According to optB88-vdW on rev-vdW-DF2 geometries, an ordered monolayer of the carboxylic acid C7H6O2 (R-COOH → RCOO* + ½ H2, R = phenyl) on pristine (100) facet of Cu (4.51 molecules per nm², 2 per cell) (remark: not checked against measurements) has an average reaction energy per adsorbate (uncoated surface and gas as reference, negative = favourable) of -1.49 eV.

At the r2SCAN+rVV10 on rev-vdW-DF2 geometries level, an ordered monolayer of the phosphonic acid C6H7O3P (R-PO(OH)2 → RPO3H* + H*, R = phenyl, H* on a surface anion) on Al$_{2}$O$_{3}$(0001) (α phase, clean surface) (3.41 molecules per nm², 2 per cell) (remark: not checked against measurements; protons moved, so the layer isn't quite the equation's product; includes a rearrangement of the surface) shows an average reaction energy per adsorbate (uncoated surface and gas as reference, negative = favourable) of -4.15 eV.

According to r2SCAN+rVV10 on rev-vdW-DF2 geometries, an ordered monolayer of the phosphonic acid C11H25O4P (R-PO(OH)2 → RPO3H* + H*, R = 11-hydroxyundecyl, H* on a surface anion) on bare monoclinic HfO2(-111) (2.29 molecules per nm², 1 per cell) (remark: not checked against measurements; protons moved, so the layer isn't quite the equation's product) has an average reaction energy per adsorbate (uncoated surface and gas as reference, negative = favourable) of -4.85 eV.

At the rev-vdW-DF2 level, an ordered monolayer of the carboxylic acid C12H22O2 (R-COOH → RCOO* + H*, R = undec-10-enyl, H* on a surface anion) on bare Cu2O(111) (3.23 molecules per nm², 1 per cell) (remark: not checked against measurements; a non-stoichiometric surface may be more stable; protons moved, so the layer isn't quite the equation's product; includes a rearrangement of the surface) shows an average reaction energy per adsorbate (uncoated surface and gas as reference, negative = favourable) of -2.29 eV and a monolayer formation energy per unit area from the uncoated surface and the gas (negative if favourable) of -7.4 eV/nm².

According to optB88-vdW on rev-vdW-DF2 geometries, an ordered monolayer of the thiol C4H10S (R-SH → RS* + ½ H2, R = butyl) on bare W(110) (4.04 molecules per nm², 2 per cell) (remark: not checked against measurements) has an average reaction energy per adsorbate (uncoated surface and gas as reference, negative = favourable) of -2.68 eV.

According to BEEF-vdW on rev-vdW-DF2 geometries, an ordered monolayer of the thiol C6H6S (R-SH → RS* + ½ H2, R = phenyl) on pristine (110) facet of Mo (3.58 molecules per nm², 1 per cell) (remark: not checked against measurements) has an average reaction energy per adsorbate (uncoated surface and gas as reference, negative = favourable) of -2.36 eV and a substrate work function before coating of 4.79 eV.